[r²SCAN] V_O–F complex near the a-HfO₂/a-In₃GaZn₂O₈ interface, 6.4 Å into the a-In₃GaZn₂O₈ from interface 1 (remark: one site in one model; a lower structure may be missing; not checked against measurements): binding energy (positive if bound) relative to interstitial F 5.4 Å into the amorphous In3GaZn2O8 (Fermi level at the VBM of amorphous In3GaZn2O8) = 1.59 eV